{"formula": "wurtzite ZnO", "sg": "P63mc", "case": "interstitial C, charge +1, 1 unpaired electron", "xc": "r2SCAN meta-GGA", "remark": "rough, as an atom is too loosely held to be harmonic", "minimum principal value of the onsite force-constant tensor Φii of the carbon atom [eV/Å²]": 4.1, "on-site force constant of C along the intermediate principal axis [eV/Å²]": 11.0, "C self-force constant along the stiffest principal axis [eV/Å²]": 75.2}
{"formula": "cubic MgO", "sg": "Fm-3m", "case": "C interstitial, charge state +4", "xc": "r2SCAN meta-GGA", "diagonal element of the isotropic on-site force-constant matrix of C [eV/Å²]": 39.8}
{"formula": "wurtzite AlN", "sg": "P63mc", "case": "C on N's site, charge +5, C relaxed off the site, like an interstitial beside a vacancy", "xc": "DFT (PBEsol)", "minimum principal value of the onsite force-constant tensor Φii of the carbon atom [eV/Å²]": 3.1, "on-site force constant of C along the intermediate principal axis [eV/Å²]": 6.2, "C self-force constant along the stiffest principal axis [eV/Å²]": 86.1}